Simulation summary

As measured, CoSi2 (Fm-3m) has a work function of 4.4 eV. When a (001)-oriented CoSi₂ surface [Cmce, no. 64] (terminated by 2 Si, with Si beneath) is calculated with r2SCAN, the work function Φ is 4.77 eV.

We ran r2SCAN on electron self-trapping in Ga₂₇As₂₆N [P1, no. 1] (remark: no self-trapped carrier was found) and found that its self-trapping energy E_ST is 0.00 eV.

We ran r2SCAN+rVV10 with HSE06 band edges on a Nb substitutional on Mo in WMoS₄ [Cmm2, no. 35] and found that its trap level E_t − E_v (0/−) is 0.10 eV and its trap depth E_c − E_t (0/−) is 1.43 eV.

We ran r2SCAN on the (001) surface of ErAsTe [Pnma] (ending in Er over Te) (remark: 4f levels left out) and found that its energy of the lowest unoccupied surface state below the CBM is 0.13 eV and its average surface stress (f_xx + f_yy)/2 (positive in tension) is 0.1 N/m.

In the lab, Ag2CdSnS4 (orthorhombic) shows a density of 4.9521 g/cm³ (X-ray density). In the lab, Ag2CdSnS4 (phase not stated) shows a formation enthalpy of -383.3 kJ/mol (298 K). We ran r2SCAN+rVV10 on Ag₂CdSnS₄ [Pc, no. 7] and found that its E above hull is 6 meV/atom, its E_coh is 3.37 eV/atom, its density is 4.93 g cm⁻³ and its formation energy with SOC is -0.438 eV/atom.

We ran r2SCAN on the random-alloy phase of WₓMo₁₋ₓC (x = 0.733) [P-6m2, no. 187] and found that its cell volume per atom is 10.4 Å³ per atom.

When the (001) surface of Ba2P2TeO9 [P-1] (ending in Te over O, from the bulk band edges) is calculated with r2SCAN, the electron affinity is 2.07 eV.

When a (101)-oriented DyScSb surface [P4/nmm, no. 129] (Sb-terminated, with Sc beneath) is calculated with r2SCAN+rVV10, the specific surface energy is 1.48 J/m².

We ran HSE06 on the (100) surface of GaAlN2 [Pmc21] (ending in AlN over GaN, from the bulk band edges) and found that its electron affinity is 2.17 eV.

We ran r2SCAN with HSE06 band edges on H in an interstitial position in Hf₂ON₂ [I4/mmm, no. 139] and found that its trap level E_t − E_v (+/−) is 2.31 eV and its trap depth E_c − E_t (+/−) is 0.72 eV.

We ran r2SCAN with HSE06 band edges on a vacancy on the Zn sublattice in zincospiroffite (Zn₂Te₃O₈) (at the allowed chemical potentials that minimize its formation energy) (remark: further charges may be stable) and found that its defect formation energy at mid-gap is 1.30 eV.

We ran r2SCAN+rVV10 on VTeS [P3m1, no. 156] and found that its Fermi-level density of states g(E_F) in the presence of SOC is 0.31 per eV per atom.

When the (112) surface of tetragonal SiS2 [I-42d] (ending in half a plane of S over Si, from the bulk band edges) is calculated with r2SCAN, the ionization energy is 6.86 eV.

When a neutral Zr vacancy in Zr5Ir3 [P63/mcm] (site 4d at 1/3 2/3 0, Zr-rich) is calculated with r2SCAN, the defect formation energy (no ionic relaxation) is 2.44 eV and the change in net magnetic moment is 0.0 μB.

When C₄H₅CdN₃O₆ [P2₁/c, no. 14] is calculated with r2SCAN+rVV10, the E above hull is 127 meV/atom, the E_coh is 4.76 eV/atom and the density is 2.61 g cm⁻³.

When H in an interstitial position in Cu₂P₇ [C2/m, no. 12] (at the allowed chemical potentials that minimize its formation energy) is calculated with r2SCAN with HSE06 band edges (remark: further charges may be stable), the defect formation energy at mid-gap is 1.44 eV.